First-principles data

orthorhombic Ba4Mn2O7 [Cmce, orthorhombic], temperature: 300 | DFT-r2SCAN | four-phonon contribution to the total scattering rate of heat-carrying phonons at 300 K (BTE, r2SCAN) 4.3 % | MFP below which phonons contribute 50% of κ_lat at 300 K (r²SCAN, BTE) 61.5 nm
monoclinic Al4La2O15Sr6 [Cc, monoclinic], temperature: 300 | DFT-r2SCAN | four-phonon contribution to the total scattering rate of heat-carrying phonons at 300 K (BTE, r2SCAN) 15.5 % | MFP below which phonons contribute 50% of κ_lat at 300 K (r²SCAN, BTE) 8.4 nm
PtGa2V2Te7 [R3m], temperature: 300 | r2SCAN+D4 | four-phonon contribution to the total scattering rate of heat-carrying phonons at 300 K (BTE, r2SCAN) 8.8 % | MFP below which phonons contribute 50% of κ_lat at 300 K (r²SCAN, BTE) 60.9 nm
rhombohedral Al4As4CdMn5Se6 [R3m, rhombohedral], temperature: 300 | DFT-r2SCAN | four-phonon contribution to the total scattering rate of heat-carrying phonons at 300 K (BTE, r2SCAN) 21.9 % | MFP below which phonons contribute 50% of κ_lat at 300 K (r²SCAN, BTE) 44.3 nm
monoclinic AgScTe4V2 [P21/m, monoclinic], temperature: 300 | DFT-r2SCAN | four-phonon contribution to the total scattering rate of heat-carrying phonons at 300 K (BTE, r2SCAN) 15.8 % | MFP below which phonons contribute 50% of κ_lat at 300 K (r²SCAN, BTE) 9.0 nm
monoclinic GaP2RbSi7 [P21/m, monoclinic], temperature: 300 | DFT-r2SCAN | four-phonon contribution to the total scattering rate of heat-carrying phonons at 300 K (BTE, r2SCAN) 7.6 % | MFP below which phonons contribute 50% of κ_lat at 300 K (r²SCAN, BTE) 27.3 nm
orthorhombic GeO5TaTl [Pna21, orthorhombic], temperature: 300 | DFT-r2SCAN | four-phonon contribution to the total scattering rate of heat-carrying phonons at 300 K (BTE, r2SCAN) 13.5 % | MFP below which phonons contribute 50% of κ_lat at 300 K (r²SCAN, BTE) 1.2 nm
monoclinic strontium tellurite [P21/c, monoclinic], temperature: 300 | DFT-r2SCAN | four-phonon contribution to the total scattering rate of heat-carrying phonons at 300 K (BTE, r2SCAN) 9.2 % | MFP below which phonons contribute 50% of κ_lat at 300 K (r²SCAN, BTE) 27.5 nm
trigonal Al2PtTe7V2 [P3m1, trigonal], temperature: 300 | r2SCAN+D4 | four-phonon contribution to the total scattering rate of heat-carrying phonons at 300 K (BTE, r2SCAN) 8.0 % | MFP below which phonons contribute 50% of κ_lat at 300 K (r²SCAN, BTE) 78.6 nm
Sm3IrO7 [P212121], temperature: 300 | DFT-r2SCAN | four-phonon contribution to the total scattering rate of heat-carrying phonons at 300 K (BTE, r2SCAN) 5.7 % | MFP below which phonons contribute 50% of κ_lat at 300 K (r²SCAN, BTE) 39.9 nm
rhombohedral B2CrGaO6 [R-3, rhombohedral], temperature: 300, grain: 20 | DFT-r2SCAN | four-phonon contribution to the total scattering rate of heat-carrying phonons at 300 K (BTE, r2SCAN) 2.6 % | MFP below which phonons contribute 50% of κ_lat at 300 K (r²SCAN, BTE) 67.9 nm
La3Sc2Ga3O12 garnet, temperature: 300 | DFT-r2SCAN | four-phonon contribution to the total scattering rate of heat-carrying phonons at 300 K (BTE, r2SCAN) 2.5 %
hexagonal AlS6Ta3 [P6322, hexagonal], temperature: 300 | DFT-r2SCAN | four-phonon contribution to the total scattering rate of heat-carrying phonons at 300 K (BTE, r2SCAN) 3.1 % | MFP below which phonons contribute 50% of κ_lat at 300 K (r²SCAN, BTE) 91.2 nm
rhombohedral GeMn3O14Tb4 [R-3m, rhombohedral], temperature: 300 | r2SCAN+rVV10 | four-phonon contribution to the total scattering rate of heat-carrying phonons at 300 K (BTE, r2SCAN) 13.9 % | MFP below which phonons contribute 50% of κ_lat at 300 K (r²SCAN, BTE) 43.8 nm
orthorhombic Al2O4RbTl [Pbca, orthorhombic], temperature: 300 | DFT-r2SCAN | four-phonon contribution to the total scattering rate of heat-carrying phonons at 300 K (BTE, r2SCAN) 12.9 % | MFP below which phonons contribute 50% of κ_lat at 300 K (r²SCAN, BTE) 1.5 nm
Nd3HgHf3SbO14 [P3121], temperature: 300 | DFT-r2SCAN | four-phonon contribution to the total scattering rate of heat-carrying phonons at 300 K (BTE, r2SCAN) 10.0 % | MFP below which phonons contribute 50% of κ_lat at 300 K (r²SCAN, BTE) 52.5 nm